* beta-gallium oxide, Si incorporated on the Ga sublattice adjacent to Li incorporated on the Ga sublattice, net charge 0, gallium site of coordination number 4, defect symmetry C1: HSE06 at r2SCAN's lattice mean Si–O distance (defect Si to 2 O neighbours) 1.629 Å
* hafnium oxide in Pca2₁, Si incorporated on the Hf sublattice adjacent to C incorporated on the O sublattice, net charge -2, oxygen site of coordination number 4, defect symmetry C1: DFT (r2SCAN) mean Si–O distance (defect Si to 2 O neighbours) 1.695 Å, d(C–Si) at the defect 1.847 Å, total spin moment m_spin 0 Bohr magnetons